First-principles data

orthorhombic Rh8Sr3B6 (space group #69) by DFT-r2SCAN → theoretical density 8.04 g cm⁻³, ΔE vs. competing phases -2 meV/atom, energy of cohesion 5.68 eV atom⁻¹, density of states at the Fermi energy 0.27 per eV per atom
monoclinic MnZnSi2O6 (space group #15) by DFT-r2SCAN → maximum local magnetic moment 4.19 μB, magnetization 0.00 T, energy change from FM to the most stable non-FM ordering -2 meV per magnetic atom
orthorhombic SnS (space group #36) by HSE06+D3 → highest Γ-point phonon frequency without LO–TO splitting (HSE06) 247 cm^-1, HSE06 intensity of the strongest IR band as a share of the total IR intensity 36 %, integrated molar absorption coefficient of the strongest IR line at the HSE06 level 661 km/mol per formula unit, total IR intensity per unit volume (HSE06) 40.08 km/mol per Å³, frequency ω of the mode with the highest IR intensity at the HSE06 level 153 cm^-1
palmierite-type V2Ba3O8 by r²SCAN+rVV10 → formation enthalpy -3.20 eV atom⁻¹